Calculated properties

With PBE0, we obtain for substitutional Ba on the Hf site neighboring substitutional Ta on the Hf site in monoclinic hafnium dioxide (remark: the host may rearrange around Ba_Hf–Ta_Hf(+1)) a (+/-) defect level above the top of the valence band of 1.77 eV.
Calculations on MnOF2 (space group P21/c, No. 14) with DFT-r2SCAN yield an E_hull of 238 meV atom⁻¹, a cohesive energy of 4.12 eV/atom and a theoretical density of 3.55 g/cm^3.
Calculations on substitutional Cr on the Sn site in Ca2Al2Sn2O9 (space group Pbcn, No. 60) with r2SCAN with HSE06 band edges yield an emission bandwidth at 300 K for hole capture by a center of charge -1 of 0.67 eV.
Calculations on the Ba2Cu(BO3)2 (100) surface (space group C2/m, No. 12) (outermost layer Ba, subsurface O) with DFT-r2SCAN yield a m_loc of the uppermost Cu sites of 0.63 Bohr magnetons.
Calculations on a N-on-Al antisite defect in ordered Ga0.75Al0.25N (space group Pm, No. 6) with r2SCAN with HSE06 band edges yield a (-/2-) defect level above the top of the valence band of 3.49 eV and a (-/2-) defect level below the bottom of the conduction band of 0.23 eV.
Calculations on substitutional Zn on the Sn site neighboring substitutional Zn on the Sn site in rutile tin(IV) oxide with DFT-HSE06 (remark: the host may rearrange around Zn_Sn–Zn_Sn(-1); the host may rearrange around Zn_Sn–Zn_Sn(-2)) yield a (-/2-) defect level above the top of the valence band of 1.66 eV and a (-/2-) defect level below the bottom of the conduction band of 1.18 eV.
Calculations on the O vacancy in ordered Ga0.5Al1.5O3 (space group R-3, No. 148) (site (0.0, 0.31, 0.13), multiplicity 18, Wyckoff letter f) with DFT-HSE06 (remark: further charges may be stable) yield a (2+/+) defect level above the top of the valence band of 3.61 eV, a (2+/+) defect level below the bottom of the conduction band of 3.27 eV, a (+/0) defect level above the top of the valence band of 3.96 eV and a donor ionization energy (+/0) of 2.92 eV.
With r2SCAN+rVV10 with HSE06 band edges, we obtain for Pr on Sr's site in Ba3Sr3Sb2N2 (space group P63/mmc) (in the growth that favours it most) an energy of formation for net charge +1 with the electron chemical potential at the VBM of -0.23 eV, an energy of formation for net charge 0 with the electron chemical potential at the VBM of 0.99 eV and an energy of formation for net charge -1 with the electron chemical potential at the VBM of 2.69 eV.
With r2SCAN+rVV10, we obtain for CaSn2N2 (space group R-3m, No. 166) an E_exf per unit area of 19.9 meV Å⁻², an energy per atom required to isolate a layer from the bulk of 38 meV atom⁻¹ and an interlayer binding energy for an energetically more favourable stacking of 24.0 meV Å⁻².
With r2SCAN with HSE06 band edges, we obtain for a Bi-on-Sr antisite defect in SrBi6O4(PO4)4 (space group P-1, No. 2) (at the defect's most favorable μ limit) a formation energy for EF in the middle of the band gap of -1.11 eV.
With r2SCAN with HSE06 band edges, we obtain for substitutional O on the S site in beta-indium sulphide (Wyck. 16h, x/a = 0, y/b = 0.01, z/c = 0.08, allowed chemical potentials that minimize the defect's E_f) an energy of formation for net charge 0 with the electron chemical potential at the VBM of 0.60 eV.
Calculations on Zn on Ag's site in AgZnGaTe3 (space group Cm) with DFT-HSE06 yield a (+/0) defect level above the top of the valence band of 0.96 eV and a donor ionization energy (+/0) of 0.01 eV.
Calculations on an O-on-Cl antisite defect in DyMoO4Cl (space group C2/m, No. 12) (at the defect's most favorable μ limit) with r2SCAN with HSE06 band edges yield an energy of formation for net charge +1 with the electron chemical potential at the VBM of 0.41 eV, an energy of formation for net charge 0 with the electron chemical potential at the VBM of 2.11 eV and an energy of formation for net charge -1 with the electron chemical potential at the VBM of 4.04 eV.
With r2SCAN with HSE06 band edges, we obtain for substitutional C on the O site in Ba4B2ON4 (space group Cmce, No. 64) an E_ZPL (electron capture, initial charge +1) of 2.41 eV, a relaxation energy for electron capture in charge state +1 of 0.63 eV, a mean energy of the phonons coupled to electron capture by a center of charge +1 of 40 meV, a lower limit of the Huang-Rhys parameter for electron capture at q = +1 of 15.9, a configuration-coordinate crossing-point barrier for electron capture by the +1 charge state of 1.24 eV and a photoluminescence peak energy for radiative recombination of a conduction-band electron with the defect in charge state +1 of 1.77 eV.
With DFT-HSE06, we obtain for the Ca vacancy in CaY2S4 (space group Pnma, No. 62) (remark: further charges may be stable) a (2+/0) defect level above the top of the valence band of 0.64 eV, a (2+/0) defect level below the bottom of the conduction band of 1.82 eV, a (0/2-) defect level above the top of the valence band of 0.66 eV and a (0/2-) defect level below the bottom of the conduction band of 1.81 eV.
Calculations on Li on Ca's site in Ca2HfO4 (space group Pbam) with DFT-HSE06 yield a (+/-) defect level above the top of the valence band of 0.77 eV and a (+/-) defect level below the bottom of the conduction band of 4.69 eV.